Simulation summary

At the TM level, Hf4IrAu (P4/mmm) shows a formation enthalpy of -0.53 eV atom⁻¹.

At the SevenNet-0 (machine-learned potential) level, rock-salt tin antimonide shows a formation enthalpy of -0.01 eV atom⁻¹.

According to DFT-LDA, In4Al3P6As (Cm) (remark: doubtful: it includes the strain energy of another functional's geometry) has a formation enthalpy of -0.36 eV atom⁻¹.

According to r2SCAN+SOC, Y2InGe (Amm2) has a formation enthalpy of -0.82 eV atom⁻¹.